With DFT-LDA, we obtain for ordered AlAs0.5Sb0.5 (P-4m2) (ε_[100] = -2%, uniaxial) a hole mass (harmonic mean over directions) of 0.201 m_e, an energy relative to the unstrained cell of 3.352 meV/atom and a uniaxial stress, positive in tension of -2.097 GPa.
With GGA-PBE, we obtain for La2CoFeO6 (P4/mmm) an energy of formation of -2.29 eV per atom.